Computed values

MgV3N (space group Pm-3m) by TPSS (remark: doubtful) -> cell volume per atom 12.7 Å3/atom